Within PBE0-D3(BJ)//ωB97X-D3(BJ), the gas-phase dissociative ionization e⁻ + Ru(O2CH)2 → Ru(O2CH) + O2CH⁺ (rearranged) + 2 e⁻ (remark: not checked against measurements) is found to have a minimum energy thermochemically required for the reaction at 0 K of 12.03 eV.
A surface Al atom (bonded to 5 O, and to Br of the adsorbate; 2.0 Å below the adsorbate-free surface's top heavy atom) beside intact adsorbed HfBr4 on amorphous Al2O3 with 7.2 OH per nm² (coverage 0.90 per nm²) was studied in r2SCAN+rVV10 (remark: one small patch, and a learned potential made the glass; the surface is metastable, as it has a lower form; a bond of the surface opens), where its minimum Al–O bond length equals 1.84 Å, its length of the longest aluminum–oxygen bond equals 2.05 Å and its surface–adsorbate Al–Br bond length equals 2.55 Å.
Within ωB97M-V/C-PCM//B3LYP-D4, HBr-induced splitting of Ga(OH)₂(H₂O)-AsH₂ (GaAs model cluster) at its Ga–As bond under aqueous conditions (via initial addition of the incoming ligand to the metal, 1 M etchant as a preformed complex, 3 added explicit waters) (remark: this method missed its lab check; in ωB97M-V/SMD it lies below a neighboring minimum, so is no barrier from that side; includes the metal's uptake of water; the metal may hold too few waters) is found to have a ΔG(TS3, Ga–As cleavage) vs. separated reactants at 25 °C of -14.1 kJ mol⁻¹.
interstitial C at the asymmetric 35.4° grain boundary (1 -4 1)/(-11 -4 5) (Σ27) in bcc Mo (site ranked 7 of 67 from the most stable by a learned potential, 0.79 solute atoms per nm²) was studied in RPBE (remark: not checked against measurements), where its segregation energy, E_seg = E(segregated) − E(most stable site in bulk Mo) equals -1.91 eV.
Within HSE06 (relaxed in HSE06), oxygen interstitial in low-density a-InGaZnO₄ with a density of 4.75 g cm⁻³ (at a site where it rests at charge 0 as a peroxide ion, with O bonded to Ga at 1.84 Å, and O bonded to Zn at 1.90 Å, In at 2.18 Å) (remark: a learned potential made the glass; not checked against measurements, and a related check on crystals missed; one site in one model) is found to have a correlation energy U of -0.77 eV.
the gas-phase reaction Pt(allyl)2 → Pt(allyl) + allyl was studied in PBE0-D3(BJ) (remark: not checked against measurements), where its bond-breaking enthalpy at 298 K equals 389.1 kJ mol⁻¹ and its ΔrS(298 K, 1 bar) equals 218 J/(mol K).
Within rev-vdW-DF2, substitutional As at a lattice site 0.8 Å below the stepped Ru(101̄5) surface is found to have an As height above the topmost atoms of the clean surface of -0.60 Å, an As offset from the lattice site of 0.26 Å, a shortest As–Ru distance of 2.63 Å, an As Bader charge of -0.10 e and a largest atomic displacement in the host lattice of 0.07 Å.
Within transition-state theory on rev-vdW-DF2//r2SCAN+rVV10, the reaction N-H* + ZnEt2 → N-ZnEt* + C2H6 (first ligand exchange) on NH₂- and H-covered AlN(101̄0), each outermost Al bearing one NH₂ and each outermost N one H (lateral cell area of 0.93 nm²) (remark: r2SCAN+rVV10 missed its lab check on barriers) is found to have a log10 k (s⁻¹) for barrier crossing from the adsorbed state, 100 °C of 4.2, a log10 k (s⁻¹) for barrier crossing from the adsorbed state, 200 °C of 5.9, a log10 k (s⁻¹) for barrier crossing from the adsorbed state, 300 °C of 7.0 and a log10 k (s⁻¹) for barrier crossing from the adsorbed state, 400 °C of 7.8.